Computed values

| Crystal | Case | Functional | Remark | Average effective coordination number of Ta | Average length of the bonds formed by tantalum [Å] | Average Bader charge on the tantalum atoms [e] | ⟨CN⟩(N–cation) | Average length of the bonds formed by nitrogen [Å] | Average Bader charge on the nitrogen atoms [e] |
|---|---|---|---|---|---|---|---|---|---|
| freestanding (101)-oriented tetragonal ZrO2 (P42/nmc) thin film with a thickness of 6 cation layers | indexed on a 3.6 × 3.6 × 5.2 Å cell, bare, doped with 1 Ta for Zr and 1 N for O per 45 Å² cell, dopants in the middle layers | r2SCAN+rVV10 | not checked against measurements | 4.5 | 1.968 | 2.84 | 4 | 2.170 | -1.61 |